Calculated properties

HSE06 run on orthorhombic SrMg₂N₂ in Pnma finished: enthalpy of formation = -0.66 eV per atom